First-principles data

With HSE06, we obtain for a neutral Au vacancy in Cs4AuBr3 (Cmmm) (32-atom cell, from the pure elements) a formation energy of 0.8 eV.
With r2SCAN, we obtain for Y<sub>3</sub>PtZn<sub>3</sub>Si<sub>2</sub>(10-10) (#189) (17.6 Å film) a work function of 3.0 eV.
With SevenNet-0 (machine-learned potential), we obtain for a neutral vacant O site (site 4 of 4) in AgSO<sub>4</sub> (#2) (36-atom cell, from the pure elements) a formation energy of 1.5 eV.
With HSE06+D3, we obtain for a sheet of ZrSnS<sub>4</sub> (#11) (1 layer) an electron affinity of 5.1 eV.
Calculations on a neutral In-on-Al antisite (site 3 of 3) in In<sub>3</sub>Al<sub>3</sub>PSb<sub>5</sub> (#156) (36-atom cell, from the pure elements) with r2SCAN yield a formation energy of 0.0 eV.
With HSE06, we obtain for MgCd<sub>3</sub>ZnTe<sub>5</sub>(11-20) (#160) (9.0 Å film) an ionization potential of 5.9 eV.
With r2SCAN, we obtain for a neutral vacant In site (site 1 of 3) in In<sub>2</sub>GaP<sub>3</sub> (#25) (24-atom cell) (remark: doubtful: the moment doesn't fit the electron count, so bands are partly filled on this k-mesh) a net spin moment of the cell of 1.331 μB and a largest spin moment on one atom of 0.187 μB.
With PET-OMat-S (machine-learned potential), we obtain for WCr<sub>8</sub> (#139) an elastic constant C44 of 99.25 GPa, a Poisson's ratio (Hill average) of 0.270, a longitudinal speed of sound in a polycrystal of 6.405 km/s, a transverse speed of sound in a polycrystal of 3.596 km/s and an elastic Debye temperature of 518.3 K.
Calculations on a neutral O interstitial defect in Au<sub>2</sub>CuIn<sub>2</sub>Sn (#160) (24-atom cell) with HSE06 yield a density of states within about 0.4 eV of the Fermi level of 0.298 states/eV per atom.
Calculations on the (110) surface of Ta8Nb3 (C2/m) (4.4 Å film) with HSE06 yield a work function of 4.1 eV.
Calculations on Bi substituting for Ti (next to 3 C and 1 N) in Ti8C3N2 (C2/m) (1 in 16) with PBEsol yield a substitution energy of 5.8 eV.
With r2SCAN, we obtain for LuCo<sub>2</sub>Ge<sub>2</sub>(100) (#139) (5.8 Å film) a work function of 4.3 eV.